[HSE] rhombohedral Zn4Mg3Te7 in R3m, #160: theoretical band-gap energy = 2.29 eV
[HSE] tetragonal InPtRh2B in P4/mmm, #123, constrained to the Rh2NiInB lattice: theoretical band-gap energy = 0.00 eV